Calculated properties

Crystal; Space group; Method; Result
triclinic Li3AgHg2Si2Se8; P1; DFT-PBEsol; mean separation ⟨d⟩ between silver and its 4 closest neighbors 2.598 Å
monoclinic CuAg3Cd2I8; C2; DFT-HSE06; "mean separation ⟨d⟩ between silver and its 4 closest neighbors 2.859 Å; mean separation ⟨d⟩ between copper and its 4 closest neighbors 2.658 Å"